DFT results

With DFT-PBEsol, we obtain for Zn$_2$Pb$_2$SSe$_3$ [No. 160] an electron effective mass of 0.59 electron masses.